Computed values

| Compound | Space group | Case | Theory | Remark | Result | experimental value |
|---|---|---|---|---|---|---|
| rhombohedral silver(I) arsenate | R3c | +0.5% uniaxial strain along [11-20] | DFT-r2SCAN | - | total energy per atom referenced to zero strain 0.018 meV/atom; σ_uniaxial (tensile > 0) 0.144 GPa | - |
| trigonal Hf2SnS4Se2 | P3m1 | at 1 GPa | r2SCAN+D3(BJ) | - | m_e* 0.48 mₑ | - |
| orthorhombic copper magnesium germanide Cu6MgGe | Cmmm | Cmmm order | PET-OMat-S (machine-learned potential) | - | compression modulus 110 GPa | - |
| Na2AuCoO4 | Pm | - | PBEsol+U | - | magnetic moment 0.00 μB/atom | - |
| tetragonal intermetallic Co4AgRu5 | P4/mmm | +2% uniaxial strain along [100] | DFT-HSE06 | doubtful | magnetic moment 1.72 μB/atom | - |
| TiCoNi2Ge2 | P4mm | - | DFT-r2SCAN | - | electronic DOS in a window of about ±0.2 eV centered on the Fermi energy 0.455 states/eV per atom; spin polarization around the Fermi energy -8.85 %; maximum site-projected spin moment 1.774 μB | - |
| trigonal intermetallic NbWMn4 | P-3m1 | +1% biaxial strain in the (0001) plane | r2SCAN+SOC | - | total energy per atom referenced to zero strain 3.522 meV/atom; avg. in-plane stress (+ = tension) 4.622 GPa | - |
| Ag2UO4 | Cmmm | - | DFT-r2SCAN | - | mass density 7.416 g/cm3; average nearest-neighbor distance 2.166 Å; unit-cell parameter a 6.087 Å; b 10.98 Å; c 3.468 Å; average of the 6 shortest interatomic distances from the Ag site 2.534 Å | - |
| CdSnBi2 | Fm-3m | - | DFT-PBEsol | - | enthalpy of formation 0.09 eV/atom | - |
| ScCoBC | Pmc21 | - | r2SCAN+rVV10 | - | mean atomic volume 10.9 Å3/atom | - |
| triclinic Pb2Sn4Zn2SeS7 | P1 | - | DFT-r2SCAN | - | unit-cell parameter a 7.944 Å; b 7.945 Å; c 8.014 Å; mass density 5.303 g/cm3; average nearest-neighbor distance 2.497 Å; min. Zn–1NN distance 2.310 Å | - |
| hexagonal zinc(II) oxide | P6_3mc | - | DFT-HSE06 | - | computed minimum direct band gap 2.400 eV; hole conductivity effective mass (directional harmonic mean) 0.665 mₑ | ZnO (wurtzite, P63mc): band gap = 3.2 eV, hole mass = 0.59 m_e |
| tetragonal intermetallic Ti5Fe4Rh | P4/mmm | - | TM | - | electronic DOS in a window of about ±0.2 eV centered on the Fermi energy 0.582 states/eV per atom; spin polarization around the Fermi energy 34.89 %; maximum site-projected spin moment 0.499 μB | - |
| tetragonal intermetallic Nb2MnRu3 | P4/mmm | - | DFT-r2SCAN | not the ground state | magnetic moment 0.75 μB/atom | - |
| TaWMo4CuIr | Pmm2 | +2% biaxial strain in the (010) plane | DFT-r2SCAN | - | maximum first-shell Cu–neighbour separation r_max 2.862 Å; strain perpendicular to the (010) plane -1.164 % | - |
| orthorhombic C2N2Te3 | Pnma | at 1 GPa | DFT-HSE06 | - | computed minimum direct band gap 2.229 eV | - |